Calculations on FeGaRuV in F-43m, cubic with r2SCAN yield a DOS(E$_F$) of 0.085 per eV per atom.
With r2SCAN, we obtain for AgBaPdSr in F-43m, cubic a DOS(E$_F$) of 0.56 per eV per atom.
Calculations on Co$_3$W in I4/mmm, tetragonal with r2SCAN yield a DOS(E$_F$) of 0.53 per eV per atom.
Calculations on Rh$_5$Sc$_3$ in Cmmm, orthorhombic with r2SCAN yield a DOS(E$_F$) of 0.75 per eV per atom.
With r2SCAN, we obtain for C$_2$GaSc$_4$Si in P-6m2, hexagonal a DOS(E$_F$) of 0.28 per eV per atom.
Calculations on Fe$_3$Ti in Cmcm, orthorhombic with r2SCAN yield a DOS(E$_F$) of 0.62 per eV per atom.
With r2SCAN, we obtain for Ca3PtIn5 in P-62m a DOS(E$_F$) of 0.37 per eV per atom.
Calculations on Bi$_2$MnSr in I4/mmm, tetragonal with r2SCAN+rVV10 yield a DOS(E$_F$) of 0.19 per eV per atom.
With r2SCAN, we obtain for N$_4$ScTaTi$_2$ in P2/m, monoclinic a DOS(E$_F$) of 0.38 per eV per atom.
Calculations on AgCaPtSr in Amm2, orthorhombic with r2SCAN yield a DOS(E$_F$) of 0.38 per eV per atom.
Calculations on B$_2$BaO$_6$Y in C2/c, monoclinic with r2SCAN yield a DOS(E$_F$) of 0.25 per eV per atom.
Calculations on Au$_2$PdZn$_8$ in Imm2, orthorhombic with r2SCAN yield a DOS(E$_F$) of 0.25 per eV per atom.